Calculated properties

Calculations on rhombohedral AlBiO$_3$ [No. 161] (-1.5% (0001) biaxial strain) with DFT (r2SCAN) yield an electron effective mass m* of 0.36 mₑ. With DFT (PBEsol), we obtain for Ba2BiTaO6 [R-3] an electron effective mass m* of 0.48 mₑ. With optB86b-vdW, we obtain for ZrSiC2 [Cm] (at 3 GPa) (remark: doubtful: the gap is so narrow that the bands may be inverted) an electron effective mass m* of 1.76 mₑ. Calculations on BaCaHf2O6 [Pm] with DFT (PBEsol) yield an electron effective mass m* of 0.54 mₑ. With DFT (PBEsol), we obtain for Al$_2$Ga$_3$ScN$_6$ [No. 156] (remark: doubtful) an electron effective mass m* of 0.25 mₑ. Calculations on HfMgSi$_2$O$_7$ [No. 5] (uniaxial strain ∥ [010]: +1.5%) with DFT (PBE) yield an electron effective mass m* of 0.64 mₑ. Calculations on Ga$_2$PCl [No. 187] with rev-vdW-DF2 yield an electron effective mass m* of 0.76 mₑ. With DFT (LDA), we obtain for SnTiPb$_2$O$_6$ [No. 123] (remark: doubtful) an electron effective mass m* of 0.70 mₑ.